Calculated properties

When Ga substituting for Zn in La13Zn2 (space group P-1) (1 in 4) is calculated with GGA-PBEsol, the density of states within about 0.4 eV of the Fermi level is 1.366 states/eV per atom.
We ran optB88-vdW on neutral antisite Mg on the Ca sublattice (Mg$_{\mathrm{Ca}}$) (next to 3 Ag, 6 Ca and 5 Mg) in Ca$_3$Mg$_2$Ag (space group C2/m) (36 atoms per supercell) and found that its density of states within about 0.4 eV of the Fermi level is 0.718 states/eV per atom.
When a neutral vacant Pt site (Va$_{\mathrm{Pt}}$) in Pt$_2$Pd$_5$ (space group C2/m) (28 atoms per supercell) is calculated with GGA-PBEsol, the density of states within about 0.4 eV of the Fermi level is 1.621 states/eV per atom.
We ran r2SCAN meta-GGA on a neutral vacant Mn site (Va$_{\mathrm{Mn}}$) (next to 1 Cr and 6 Te) in Mn$_2$TiCrTe$_6$ (space group R3) (30 atoms per supercell) and found that its density of states within about 0.4 eV of the Fermi level is 0.527 states/eV per atom, its spin polarisation near the Fermi level is 23.23 %, its net spin moment of the cell is 11.21 μB and its largest spin moment on one atom is 4.342 μB.
We ran EV93 on a Cu-for-Fe substitution (Cu$_{\mathrm{Fe}}$) (next to 9 Ni and 3 Pd) in Fe$_3$CoPd$_2$Ni$_6$ (space group Pm) (on 1 of 6 sublattice sites) and found that its density of states within about 0.4 eV of the Fermi level is 0.776 states/eV per atom, its spin polarisation near the Fermi level is -58.25 %, its net spin moment of the cell is 26.53 μB and its largest spin moment on one atom is 2.989 μB.
When TiZr$_2$N (space group C2/m) is calculated with optB88-vdW, the density of states within about 0.4 eV of the Fermi level is 0.790 states/eV per atom.
When Zr3O (space group R-3c) is calculated with GGA-PBEsol, the density of states within about 0.4 eV of the Fermi level is 0.607 states/eV per atom.
We ran MS0 on Co2ZrSi2 (space group I4/mmm) and found that its density of states within about 0.4 eV of the Fermi level is 0.403 states/eV per atom.
When Sb substituting for S (site 3 of 8) in NbSn3S8 (space group P3m1) (1 in 24) is calculated with r2SCAN+SOC, the density of states within about 0.4 eV of the Fermi level is 0.283 states/eV per atom.
When an In-for-Sn substitution (In$_{\mathrm{Sn}}$) in NbSn$_2$S$_6$ (space group C2/m) (on 1 of 12 sublattice sites) is calculated with rVV10 (remark: doubtful: the cells may differ in a second way, such as a distortion that only some of them made, so their differences needn't come from the stated change), the density of states within about 0.4 eV of the Fermi level is 0.262 states/eV per atom.
We ran r2SCAN+rVV10 on Mn substituting for Y in ThSi2-type YSi2 (space group I41/amd) (1 in 10) and found that its density of states within about 0.4 eV of the Fermi level is 0.420 states/eV per atom, its spin polarisation near the Fermi level is -3.26 %, its net spin moment of the cell is 4.022 μB and its largest spin moment on one atom is 3.808 μB.
We ran HSE06 hybrid DFT on an Ag-for-Pt substitution (Ag$_{\mathrm{Pt}}$) (site 1 of 2) in RhPt$_4$Cu$_7$ (space group P$\bar{3}$m1) (dopant: Ag, 25%) and found that its density of states within about 0.4 eV of the Fermi level is 0.354 states/eV per atom.
We ran GGA-PBEsol on MgLaCu (space group P$\bar{6}$2m) and found that its density of states within about 0.4 eV of the Fermi level is 0.908 states/eV per atom.
We ran GGA-PBEsol on ZrNbSb (space group Pnma) and found that its density of states within about 0.4 eV of the Fermi level is 0.497 states/eV per atom, its shear modulus (Hill average) is 68.07 GPa, its Young's modulus (Hill average) is 177.0 GPa, its Poisson's ratio (Hill average) is 0.300, its longitudinal speed of sound in a polycrystal is 5.354 km/s and its transverse speed of sound in a polycrystal is 2.862 km/s.
When a neutral P vacancy in Ba4GeP (space group P4/mmm) (24-atom cell) is calculated with HSE06 hybrid DFT (remark: doubtful: the average over energy may be far from the value at the Fermi level itself, and can even change the other way), the density of states within about 0.4 eV of the Fermi level is 0.551 states/eV per atom.
When a Ga-for-Pt substitution (Ga$_{\mathrm{Pt}}$) (site 2 of 3) in Pt$_5$Zn (space group P4/mmm) (on 1 of 20 sublattice sites) is calculated with r2SCAN meta-GGA, the density of states within about 0.4 eV of the Fermi level is 0.897 states/eV per atom.
When a Ti-for-Ta substitution (Ti$_{\mathrm{Ta}}$) (site 1 of 2) in Ta$_3$V$_2$CN$_4$ (space group P$\bar{6}$m2) (on 1 of 12 sublattice sites) is calculated with HSEsol+SOC, the density of states within about 0.4 eV of the Fermi level is 0.344 states/eV per atom.
When BaAuIn2Si (space group I4mm) is calculated with r2SCAN meta-GGA, the density of states within about 0.4 eV of the Fermi level is 0.335 states/eV per atom.
When a neutral Al vacancy (next to 10 Al, 1 Cu and 1 Mo) in MoCuAl10 (space group P-1) (36-atom cell) is calculated with r2SCAN+SOC, the density of states within about 0.4 eV of the Fermi level is 0.443 states/eV per atom.
When a neutral vacant Ni site (Va$_{\mathrm{Ni}}$) in Ca$_3$Cu$_2$Ni$_2$As$_4$ (space group P$\bar{3}$m1) (33 atoms per supercell) is calculated with GGA-PBEsol, the density of states within about 0.4 eV of the Fermi level is 0.402 states/eV per atom.
When neutral antisite Ni on the Cu sublattice (Ni$_{\mathrm{Cu}}$) in Mg$_2$NiCu$_3$ (space group R$\bar{3}$m) (24 atoms per supercell) is calculated with HSE03, the density of states within about 0.4 eV of the Fermi level is 0.325 states/eV per atom.
We ran GGA-PBEsol on a Fe-for-Pd substitution (Fe$_{\mathrm{Pd}}$) in 1T-PdTe$_2$ (on 1 of 9 sublattice sites) and found that its density of states within about 0.4 eV of the Fermi level is 0.460 states/eV per atom.
When an As-for-Si substitution (As$_{\mathrm{Si}}$) (9-fold site) in MgRh$_6$Si$_4$ (space group P$\bar{6}$m2) (on 1 of 12 sublattice sites) is calculated with HSE06 hybrid DFT, the density of states within about 0.4 eV of the Fermi level is 0.263 states/eV per atom.
When a Cs-for-Ba substitution (Cs$_{\mathrm{Ba}}$) in Ba$_2$Mg$_3$Ag (space group R$\bar{3}$m) (on 1 of 8 sublattice sites) is calculated with HISS, the density of states within about 0.4 eV of the Fermi level is 0.710 states/eV per atom.